hybrid DFT (HSE06) run on (100) CaRbCsCl4 surface (space group I4mm), 5.3 Å thick film finished: valence band maximum below the vacuum level = 7.24 eV
hybrid DFT (HSE06) run on (001) ZnCaP surface (space group C2/m), 18.8 Å thick film finished: valence band maximum below the vacuum level = 3.10 eV
hybrid DFT (HSE06) run on Ga5AlN3As3 (space group P31m), (10-10) surface, 5.3 Å film finished: valence band maximum below the vacuum level = 5.49 eV
hybrid DFT (HSE06) run on (110) Ga3PAs2 surface (space group Cmc21), 11.6 Å thick film finished: valence band maximum below the vacuum level = 5.52 eV
HSE12 run on HgZn4S3Te2 (space group R3m), (11-20) surface, 8.1 Å film finished: valence band maximum below the vacuum level = 6.24 eV
DFT (PBEsol) run on RbGdTe4 (space group P4/nbm), (100) surface, 13.5 Å film finished: valence band maximum below the vacuum level = 4.49 eV
hybrid DFT (HSE06) run on SrAuP (space group P63/mmc), (11-20) surface, 8.6 Å film finished: valence band maximum below the vacuum level = 3.79 eV
HSEsol run on InScS3 (space group P21/m), 2D sheet, 1L finished: valence band maximum below the vacuum level = 7.12 eV